DFT results

| formula | system | method | remark | segregation energy from an interstitial site in bulk RuAl (negative if bound) (most stable site) [eV] |
|---|---|---|---|---|
| RuAl (CsCl prototype), Σ3 (111)[1-10] symmetric tilt GB, B interstitial | 1 solute atom per 0.62 nm² | PBEsol | not checked against measurements | -0.25 |